Formula, Symmetry, Case, Theory, Remark, Isotropic ¹³C hyperfine coupling a [MHz], Axial ¹³C hyperfine coupling b (A∥ = a + 2b) [MHz], Net spin on the atom (in its Voronoi cell) [electrons]
4H-SiC, P63mc, "vacancy of Si next to interstitial O, 4H polytype, charge +1, spin 1/2, on the hexagonal site of Si, about Cs symmetry, nucleus: C with 3 Si at 1.84 Å, with the most spin", DD-PBE0 on HSE06 geometries, "a lower, rearranged state exists", 86.5, 61.5, 0.687